reaction Si$_{2}$H$_{6}$* → SiH$_{3}$SiH$_{2}$* + H* on Si-terminated PtSi(011) (axes b < a < c) precovered with 5.1 F per nm², supercell area of 1.58 nm² by harmonic transition-state theory on optB88-vdW//rev-vdW-DF2 (remark: the same calculation in rev-vdW-DF2 missed its lab check on clean surfaces' barriers) => log10 of the site-normalized backward rate constant in s⁻¹ at unit coverages, 300 °C 10.5
bare Co(0001), C atom (in C6H5S; bonded to H and 2 C, and to Co of the surface; C-C 1.43 to 1.44 Å, C-surface Co 2.04 Å; one of 2 alike) of reacted PhSH (split into C6H5S (on Co) and H (on Co)), coverage 1.19 per nm² by r²SCAN ΔSCF on r²SCAN+rVV10 geometries (remark: not checked against measurements; other products may be lower) => core-level C 1s binding-energy shift (relative to C bonded to H and 2 C in gaseous PhSH, C-C 1.39 Å, the higher in binding energy of 2 such, after adding the adsorbate-free surface's work function) -1.06 eV, initial-state part of the C 1s shift (relative to C bonded to H and 2 C in gaseous PhSH, C-C 1.39 Å, the higher in binding energy of 2 such, after adding the adsorbate-free surface's work function) 1.81 eV, final-state (screening) part of the C 1s shift (relative to C bonded to H and 2 C in gaseous PhSH, C-C 1.39 Å, the higher in binding energy of 2 such, after adding the adsorbate-free surface's work function) -2.87 eV
amorphous gallium-zinc oxide (1:2 Ga:Zn), Zn atom (neighbours O at 1.93, 2.00, 2.06 and 2.11 Å; nearest metal Zn at 2.70 Å; 3.72 Å from the defect) at an O vacancy holding one H (charge 0; as H on metal; the missing O was bonded to 1 Ga and 3 Zn; nearest metals Ga at 2.0 Å, Zn at 2.0 Å, Zn at 2.5 Å, Zn at 2.5 Å and Zn at 2.8 Å) by LAK on r²SCAN geometries (remark: a learned potential made the glass; this form is never the stable one in HSE06) => local s spin magnetization inside the PAW sphere 0.002 electrons, p-orbital spin population in the atom's PAW sphere 0.003 electrons, on-site d spin population (PAW sphere) 0.003 electrons
amorphous multicomponent oxide with In, Ga and Zn cations in a mole ratio of 3:2:1, O atom (bonded to 2 In and 1 Ga; 3.30 Å from the defect) at an O vacancy with one H 2.9 Å away (charge -1; as H on metal; the missing O was bonded to 1 In, 1 Ga and 2 Zn; the metals nearest to the vacant site are Ga at 1.7 Å, In at 1.9 Å, Zn at 2.2 Å, Zn at 2.3 Å and In at 3.6 Å) by LAK on r²SCAN geometries (remark: such values missed their lab check; a learned potential made the glass; it may ionize in a larger cell; metals trap two of the electrons, and in HSE06 such forms are almost never as stable as charge +1) => ¹⁷O QCC (C_Q) 3.72 MHz